YNi₄P₂ (yttrium nickel phosphide) (#136) by DFT (r2SCAN) -> formation energy -0.9 eV/atom
Fe6Si2B (P-62m) by DFT (r2SCAN) -> formation energy -0.3 eV/atom
nickeline (nickel arsenide) (#194) by r2SCAN+rVV10 -> formation energy -0.3 eV/atom [observed: formation enthalpy = -0.373 eV/atom (hexagonal, 298 K)]
TiCs₂Ge₃O₉ (#176) by hybrid DFT (HSE06) -> formation energy -2.1 eV/atom
LiCa₂Ge₂ (lithium calcium germanide) (#12) by DFT (r2SCAN) -> formation energy -0.6 eV/atom
MnPd₂ intermetallic (#62) by DFT (r2SCAN) -> formation energy -0.5 eV/atom
lithium boron nitride (Li₃BN₂) (#14) by DFT (r2SCAN) -> formation energy -1.0 eV/atom [observed: Li3BN2 (phase not stated): formation enthalpy = -534.5 kJ/mol (298 K, oxide melt solution calorimetry)]
MgMnN₂ (magnesium manganese nitride) (#33), no spin by DFT (r2SCAN) -> formation energy -0.5 eV/atom
Th2PdSi3 (Fmmm) by DFT (r2SCAN) -> formation energy -0.9 eV/atom
rubidium tetrafluoroaluminate (RbAlF₄) (#127) by DFT (r2SCAN) -> formation energy -3.7 eV/atom
zinc-blende indium bismuthide by r2SCAN+rVV10 -> formation energy 0.0 eV/atom
inverse spinel magnesium gallate (#74) by r2SCAN+U -> formation energy -2.5 eV/atom
HfW3N4 (Pm-3m) by DFT (r2SCAN) -> formation energy -0.3 eV/atom
Cu₃MgFe₂O₈ (copper magnesium iron oxide) (#166) by DFT (r2SCAN) -> formation energy -1.4 eV/atom
MgTi₃O₆ (magnesium titanium oxide) (#148) by r2SCAN+U -> formation energy -3.1 eV/atom
RbGe₃As₃ (#62) by DFT (r2SCAN) -> formation energy -0.3 eV/atom